Simulation summary

ScRhAl [Pnma] by r²SCAN => intraband plasma frequency 3.59 eV, Fermi velocity vF (rms) 3.80 ×10⁵ m/s, ρλ 15.5 ×10⁻¹⁶ Ω m², ωp,min 2.06 eV, highest plasma frequency ωp in any direction 4.68 eV, ρ × λ (best axis) 9.34 ×10⁻¹⁶ Ω m²
Cu2Mg11O13 [C2/m, No. 12] by r²SCAN => bulk elastic modulus 161 GPa
MgPtAuZn [I-4m2, No. 119] by r²SCAN => Fermi-level density of states 0.38 per eV per atom
Zr2TeSe2 [Immm, No. 71] by r²SCAN+rVV10 => average Bader volume of Zr 14.6 Å3, average Bader volume of Te 36.5 Å3, average Bader volume of Se 29.2 Å3
TbCo4B4 [P42/nmc, No. 137] by r²SCAN => 11 component of the elastic stiffness tensor in Voigt notation 427 GPa, 12 component of the elastic stiffness tensor in Voigt notation 160 GPa, 13 component of the elastic stiffness tensor in Voigt notation 116 GPa, 33 component of the elastic stiffness tensor in Voigt notation 482 GPa, 44 component of the elastic stiffness tensor in Voigt notation 76.7 GPa, 66 component of the elastic stiffness tensor in Voigt notation 153 GPa
MoIr2Al8 [Immm, No. 71] by r²SCAN => 44 component of the elastic stiffness tensor in Voigt notation 124 GPa, 55 component of the elastic stiffness tensor in Voigt notation 119 GPa, 66 component of the elastic stiffness tensor in Voigt notation 89.1 GPa
La5AsTe5 [C2/m, No. 12] by r²SCAN+rVV10 => partial DOS of La 5d states at EF per eV and La atom 0.67, partial DOS of La 4f states at EF per eV and La atom 0.093, partial DOS of As 4s states at EF per eV and As atom 0.001, partial DOS of As 4p states at EF per eV and As atom 0.054, partial DOS of Te 5s states at EF per eV and Te atom 0.001, partial DOS of Te 5p states at EF per eV and Te atom 0.052
Ti6MoFe5 [Immm, No. 71] by r²SCAN => intraband plasma frequency 4.29 eV, Fermi velocity vF (rms) 4.19 ×10⁵ m/s, ρλ 11.9 ×10⁻¹⁶ Ω m², ωp,min 4.14 eV, highest plasma frequency ωp in any direction 4.50 eV, ρ × λ (best axis) 11.2 ×10⁻¹⁶ Ω m²
KAlGe3O8 [Cm, No. 8] by r²SCAN => average Bader volume of K 16.8 Å3, average Bader volume of Al 3.2 Å3, average Bader volume of Ge 6.1 Å3, average Bader volume of O 12.1 Å3
Y6CrGe2S14 [P1] by r²SCAN => 11 component of the elastic stiffness tensor in Voigt notation 62.9 GPa, 12 component of the elastic stiffness tensor in Voigt notation 56.8 GPa, 13 component of the elastic stiffness tensor in Voigt notation 55.7 GPa, 22 component of the elastic stiffness tensor in Voigt notation 119 GPa, 23 component of the elastic stiffness tensor in Voigt notation 41.4 GPa, 33 component of the elastic stiffness tensor in Voigt notation 118 GPa
Sr6Au2S [Pnnm, No. 58] by r²SCAN => heat of formation -0.88 eV per atom
Cs4TlPu3O12 [I4/mmm, No. 139] by r²SCAN+U => saturation magnetisation μ_0M_s 0.096 T
BaCaVF7 [P21/c, No. 14] by r²SCAN+U => 11 component of the elastic stiffness tensor in Voigt notation 73.8 GPa, 12 component of the elastic stiffness tensor in Voigt notation 49.5 GPa, 13 component of the elastic stiffness tensor in Voigt notation 37.5 GPa, 22 component of the elastic stiffness tensor in Voigt notation 88.0 GPa, 23 component of the elastic stiffness tensor in Voigt notation 38.8 GPa, 33 component of the elastic stiffness tensor in Voigt notation 99.6 GPa
Mg3Ir3Ga2 [Immm, No. 71] by r²SCAN => spectral extent of optical hyperbolicity 0.00 eV, ⟨ε2^inter⟩ (800–2500 nm) 37
Cr2ZrO8 [P-3m1, No. 164] by r²SCAN+rVV10 => pressure coefficient of the band gap dE_g/dP -62.0 meV/GPa, theoretical derivative of the band gap with respect to ln V 0.84 eV, theoretical volume deformation potential of the minimum direct band gap -0.28 eV, bulk modulus B 13.5 GPa
La4AgAl [P21/m, No. 11] by r²SCAN => ratio of absorption cross-section to particle volume for a small sphere suspended in water at wavelengths of 400 to 700 nm 19 μm²/μm³, ratio of absorption cross-section to particle volume for a small sphere suspended in water at wavelengths of 700 to 1350 nm 4.3 μm²/μm³
Mg3Zn2As4 [C2/m, No. 12] by r²SCAN => Fermi-level density of states 0.16 per eV per atom
BaCaAsH [P63mc] by r²SCAN+rVV10 => splitting of the top two valence bands 0.02 eV
Na2Ga2O3 [C2/m, No. 12] by r²SCAN => heat of formation -1.78 eV per atom
ordered W0.4Mo0.6 [I4/mmm, No. 139] by r²SCAN => distance between the nearest tungsten and molybdenum atoms 2.73 angstrom
V4GeC2 [Cmcm, No. 63] by r²SCAN => ε2 at 0.5 eV excluding the intraband (Drude) term 96, ε2 at 0.75 eV excluding the intraband (Drude) term 43, ε2 at 1 eV excluding the intraband (Drude) term 36, ε2 at 1.25 eV excluding the intraband (Drude) term 37, ε2 at 1.5 eV excluding the intraband (Drude) term 34, ε2 at 2 eV excluding the intraband (Drude) term 20
K2PbHgF8 [P2/m, No. 10] by r²SCAN => EFG Vzz (K) 1.49 ×10²¹ V/m², EFG asymmetry (K) 0.95, magnitude of CQ(K) 2.17 MHz, maximum potassium nuclear quadrupole resonance (NQR) frequency 1.24 MHz, EFG Vzz (Pb) 27.6 ×10²¹ V/m², EFG asymmetry (Pb) 0.30
Y2Zn7In [P-4m2, No. 115] by r²SCAN => wavelength of the reflectance dip 580 nm, reflectance at the dip 45 %
Cs4US5 [I4, No. 79] by r²SCAN+rVV10 => S 3p-band center vs. VBM (occupied states) -1.32 eV
lithium tetrafluoroaluminate (LiAlF4) [C2/c, No. 15] by r²SCAN => electron effective mass me* at 19° from a 0.66 mₑ, electron effective mass along b 0.67 mₑ, conduction-band effective mass at 19° from the normal to the (001) plane 0.68 mₑ
K3Ag3ZnF8 [R-3m, No. 166] by r²SCAN shifted to the HSE06 gap => static refractive index n(0) 1.52, optical dielectric constant 2.31, refractive index at a wavelength of 589 nm 1.53, birefringence in the long-wavelength limit 0.007, birefringence at 589 nm 0.009, Abbe number (νd) 56
MgSi [P21/m, No. 11] by r²SCAN => ratio of absorption cross-section to particle volume for a small sphere suspended in water at wavelengths of 400 to 700 nm 7.4 μm²/μm³, ratio of absorption cross-section to particle volume for a small sphere suspended in water at wavelengths of 700 to 1350 nm 3.6 μm²/μm³
beta-tridymite silica by r²SCAN => bulk modulus B 158 GPa [observed: SiO2 (amorphous, fused silica): bulk modulus 37 GPa (approximate value)]
AcAgCr2O8 [P-3m1, No. 164] by r²SCAN shifted to the HSE06 gap => n⊥c (λ = 589 nm) 2.29, nc(589 nm) 2.20
Ag2CuIBr2 [Cmc21, No. 36] by r²SCAN+rVV10 => splitting of the top two valence bands 0.00 eV
alpha'-strontium orthosilicate [Pnma, No. 62] by HSE => theoretical Eg^dir 6.24 eV, theoretical band gap in the presence of spin-orbit coupling 6.24 eV
Ca2PdZn4Si3 [P-4m2] by r²SCAN => worst-axis resistivity scaling figure of merit ρ0 × λ 39.9 ×10⁻¹⁶ Ω m²